HSE06 ΔSCF on r2SCAN+rVV10 geometries predicts that an O atom (in C6H13O3V; bonded to C and V; accepting an H bond from O) of the adsorbed product of the step O-VO(OiPr)2* + H → O-VO(OiPr)(OCMe2)* + H2 (earlier: VO(OiPr)3 binds at O-H and loses OiPr as iPrOH) on α-cristobalite SiO2(101) with 4.9 single silanols per nm² (coverage 0.61 per nm²) (remark: its lab check passed, but had no case like this; the product may have lower forms) has an EB(O 1s) (adsorbate-free surface E_vac = 0, calibrated to one experimental line) of 536.21 eV and a ΔEB(O 1s) relative to the substrate line of -1.74 eV. HSE predicts that the Si_C–Mg_Si complex in 4H-silicon carbide (P63mc, no. 186) (ground-state structure at each charge state q) (remark: not checked against measurements) has a formation energy relative to the unstrained crystal at -1.5% hydrostatic volume strain, charge -1, Fermi energy at the valence band edge of 440 meV, a formation energy relative to the unstrained crystal at +1.5% hydrostatic volume strain, charge -1, Fermi energy at the valence band edge of -434 meV, an E_form(ε_biax = -2%) − E_form(ε_biax = 0), (001) plane, q = -1, EF = EV of 1340 meV, an E_form(ε_biax = +2%) − E_form(ε_biax = 0), (001) plane, q = -1, EF = EV of -1468 meV, an E_form(ε = -1%) − E_form(ε = 0), uniaxial σ ∥ [100], q = -1, EF = EV, lowest-energy orientation of 206 meV and an E_form(ε = +1%) − E_form(ε = 0), uniaxial σ ∥ [100], q = -1, EF = EV, lowest-energy orientation of -316 meV. ωB97X-D3(BJ) gives the gas-phase TS for protolytic formation of W(HCOO)Br4 from WBr5 and HCOOH with release of HBr (doublet pathway) a breaking W–Br bond length of 2.80 angstrom, a MBO of the breaking W–Br bond of 0.41, a breaking H–O bond length of 4.16 angstrom, a MBO of the breaking H–O bond of 0.00, an incipient W–O bond distance of 1.86 angstrom and a Mayer bond order of the incipient W···O bond of 1.11. rev-vdW-DF2 gives *HCOOH → *CHOH + *O on Ru(0001) predosed with fluorine to 11.8 atoms nm⁻² (surface cell area 1.02 nm²) (remark: not checked against measurements) a ΔrE for separately adsorbed species of 1.22 eV. PBEsol + Landauer transport predicts that the F-decorated Σ5(001) twist GB in fcc-Ir (dopant on Ir site, 2.71 dopant atoms/nm²) (remark: the same calculation in r2SCAN missed its lab check on pure metals' clean boundaries; the solute changed the boundary's structure; may not be converged) has a solute-induced increase in specific grain boundary resistance of 0.138 fΩ m², an AR of 0.739 fΩ m², an average electron reflection coefficient of 60.1 % and a ballistic Landauer conductance per unit area of 0.8136 ×10¹⁵ S/m². LC-ωPBE-D3(BJ)/SMD//B3LYP-D4 gives the aqueous oxidation of the Si-Si bond of Si(OH)-Si at a corner of a ten-atom cage cut from silicon and capped with H, as on a (111) face (a cluster model of silicon) by H2O2 with NH3 (3 further explicit waters, etchant at 1 mol/L, its parts already together, multistep oxidation) (remark: this method missed its lab check; rough, as its top isn't a saddle) an activation free energy at 25 °C (largest rise from the reactants or any earlier minimum) of 80.9 kJ/mol and a log10(k_Eyring/s⁻¹) per bond at 25 °C with 1 mol/L pre-associated etchant of -1.4. optB86b-vdW on r2SCAN geometries gives Ir migration by the vacancy mechanism in NbC (Fm-3m) (on C's site, paired with a vacancy of C) (remark: not checked against measurements; activation energies built on it missed their lab check) a migration barrier in all three dimensions of 2.71 eV and a highest saddle-point energy for solute jumps, relative to the most stable solute–vacancy pair of 1.88 eV. RPBE on rescaled r2SCAN geometries predicts that one fluorine atom introduced into the amorphous Ta75Si25 structure (one cell, most stable site, distances to neighboring Ta atoms 2.18, 2.18, 2.23 and 2.25 Å, without ZPE correction) (remark: not checked against measurements; a learned potential made the glass) has a solution energy E_sol at the lowest-energy site (per atom, referenced to F2 gas) of -1.73 eV. RPBE//r2SCAN+rVV10 predicts that the reaction NH2(surface) + 1/2 Cl2(g) → Cl(surface) + 1/2 N2(g) + H2(g) on Cl-exchanged β-Si3N4(10-10) (initially 4.5 NH2 and 4.5 NH per nm², 4.5 NH2 per nm² replaced by Cl) (1.32 nm² surface cell) (remark: not checked against measurements) has an average reaction energy from zero to this coverage of -0.31 eV. HSE gives the Li_Ga–Ge_Ga complex in alpha-gallium(III) nitride (charge 0, spin 1/2, about Cs symmetry, nucleus: N with 3 Ga at 1.94 Å, with the most spin) a ¹⁴N isotropic hyperfine coupling constant of 29.0 MHz, an axial part b of the ¹⁴N hyperfine interaction (A∥ = a_iso + 2b) of 36.7 MHz, a ¹⁴N quadrupole coupling constant e²qQ/h of 4.41 MHz, a η of 0.00, a net spin within the atom's Voronoi cell of 0.794 electrons and a l = 0 projected spin population in the atom's PAW sphere of 0.020 electrons. ωB97M-V/SMD//B3LYP-D4 gives the aqueous Ge–H oxidation reaction between CH3C(O)OOH and the Ge(GeH3)F2-H cluster model of Ge (extra explicit H2O: 3, etchant: 1 mol/L, reaction type: multistep oxidation) (remark: this method missed its lab check; probably too high, as this functional overestimates saddles with a long O-O bond; ωB97M-V's barriers for Ge and SiGe are far above those from measured etch rates) an activation free energy at 25 °C (largest rise from the reactants or any earlier minimum) of 126.8 kJ/mol, a lg(k/s⁻¹) per bond from Eyring theory at 25 °C and c(etchant) = 1 mol/L of -9.4 and a dilute-limit log k at 25 °C (k = second-order Eyring rate constant per bond in M⁻¹ s⁻¹) of -9.4. LAK on r2SCAN geometries predicts that a Ga atom (with a share of the trapped electrons; neighbours O at 1.86 and 1.98 Å; H at 1.63 Å; nearest metal Ga at 2.56 Å; 1.62 Å from the defect) at an O vacancy with one H 2.9 Å away (charge -1; as H on metal; the missing O was bonded to 3 Ga; the metals nearest to the vacant site are Ga at 1.5 Å, Ga at 1.6 Å, Ga at 2.1 Å, Ga at 3.1 Å and Ga at 3.5 Å) in amorphous Ga-Zn-O with Ga:Zn = 5:1 (remark: such values missed their lab check; a learned potential made the glass; metals trap two of the electrons) has a C_Q(⁷¹Ga) of 21.9 MHz and a quadrupole asymmetry parameter η of 0.48.